| Formula | Space group | System | Functional | Remark | Result |
|---|---|---|---|---|---|
| La4Ir3Cu | Pmm2 | neutral Cu-on-Ir antisite (site 2 of 3), 32-atom cell | r2SCAN | - | density of states within about 0.4 eV of the Fermi energy 0.607 states/eV per atom |
| CuZnAs | No. 186 | - | SCAN+rVV10 | - | density of states within about 0.4 eV of the Fermi energy 0.093 states/eV per atom |
| Ta₃Nb₂TiC₆ | No. 2 | neutral C vacancy defect (VC) (next to 2 Nb, 3 Ta and 1 Ti), 24-atom host supercell | HSE12+SOC | - | density of states within about 0.4 eV of the Fermi energy 0.237 states/eV per atom |
| PdAu₂Cu₄Sn₅ | No. 156 | Mn-on-Cu substitution (MnCu) (site 1 of 4), substitution level 1/12 | SOGGA | - | density of states within about 0.4 eV of the Fermi energy 0.434 states/eV per atom; DOS spin polarization near E_F -3.69 %; largest local magnetic moment (spin contribution) 3.076 μB |
| YZr2Ga9 | P4/mmm | Ta substituting for Zr, 1 in 4 | r2SCAN | - | density of states within about 0.4 eV of the Fermi energy 0.371 states/eV per atom |
| PdAu₂Zn₂ | No. 166 | neutral Au vacancy defect (VAu), 35-atom host supercell | OFR2 | - | density of states within about 0.4 eV of the Fermi energy 0.256 states/eV per atom |
| AgCuGa | P-6m2 | Zn substituting for Ga, 1 in 12 | HSE06 | - | density of states within about 0.4 eV of the Fermi energy 0.230 states/eV per atom |
| Ti₂MnIr₂CoAl₂ | No. 115 | neutral Ti vacancy defect (VTi), 32-atom host supercell | SOGGA | doubtful | density of states within about 0.4 eV of the Fermi energy 0.535 states/eV per atom; DOS spin polarization near E_F 46.95 %; total magnetization of the cell 8.001 μB; largest local magnetic moment (spin contribution) 3.308 μB |